[r²SCAN+rVV10] hexagonal BN, +0.5% strain applied along the [1-100] axis: cell length a = 2.510 angstrom, cell length c = 6.534 angstrom, crystal density = 2.319 g/cm³, average nearest-neighbor distance ⟨d_NN⟩ = 1.446 angstrom, minimum distance from N to its nearest neighbors = 1.446 angstrom, longest center-to-vertex distance in the N coordination polyhedron = 1.450 angstrom; vs experimental value: unstrained BN (hexagonal, P63/mmc): a = 2.5, c = 6.65 Å, density = 2.27 g/cm³ (ceramic, sintered)
[AM05] Hg₃Zn₅S₆Se₂ (space group P3m1), (0001) plane strained biaxially by -1.6%: calculated electronic band gap = 0.00 eV
[MACE-MPA-0 (machine-learned potential)] Zr₂FeAl₃ (space group P6₃/mmc) (remark: not the ground state; without LO-TO splitting): maximum zone-center phonon frequency (no LO-TO splitting) = 349 cm^-1
[GGA-PBEsol] γ-MoNi₃, (001) plane strained biaxially by +2.4%: average DOS within approximately ±0.2 eV of the Fermi level = 0.867 states/eV per atom, strain energy E_s = 17.45 meV per atom, mean in-plane stress (negative in compression) = 9.790 GPa
[r²SCAN] K₂SI₃Br₃ (space group Fmm2), (001) plane strained biaxially by +0.8%: average volume per atom = 35.5 Å³/atom
[GGA-PBEsol] Co₂RuNi₂Al₅ (space group P4mm): average DOS within approximately ±0.2 eV of the Fermi level = 0.464 states/eV per atom, spin polarisation in the vicinity of the Fermi level = 5.29 %, maximum atom-resolved spin moment = 0.292 μ_B
[HSE06+D3] WMo₂Se₆ (space group P-6m2), (0001) plane strained biaxially by +1.5%: ε_⊥ (normal to the (0001) plane) = -0.537 %
[DFT-LDA] BiAsTe (space group Pnma), on the lattice of BiAsSe: average DOS within approximately ±0.4 eV of the Fermi level = 0.185 states/eV per atom
[PET-MAD-S 1.6 (machine-learned potential)] Cs₂SnF₂Br₂Cl₂ (space group Fmmm): lowest Γ-point phonon frequency excluding acoustic modes (imaginary reported as negative) = -32.23 cm^-1
[PET-MAD-S 1.6 (machine-learned potential)] CGe₁₃Si₂ (space group P3m1), (0001) plane strained biaxially by +1%: strain energy E_s = 2.190 meV per atom, mean in-plane stress (negative in compression) = 1.625 GPa
[GGA-PBEsol] LaAuAl (space group P-6m2): average DOS within approximately ±0.2 eV of the Fermi level = 0.954 states/eV per atom, average Fermi velocity = 3.310 10⁵ m/s
[HSEsol] RbTlSc2S4 (space group P-6m2): calculated electronic band gap = 2.04 eV